orthorhombic CO (space group Pnma, #62); r2SCAN+D3(BJ); electron effective mass: 1.38 m_e